DFT results

Compound & Space group & System & Functional & Result \\
\hline
Mg5YPt & Cmcm & Cu substituting for Pt, 1 in 6 & HSE06 hybrid DFT & ΔE$_{sub}$ 2.4 eV \\
InGaAsSb & P1 & neutral As-on-Ga antisite (next to 3 As and 1 Sb), 32-atom cell & r2SCAN meta-GGA & mean outward NN displacement Δr around the defect 0.114 Å; maximum host-atom displacement Δr$_{max}$ 0.227 Å \\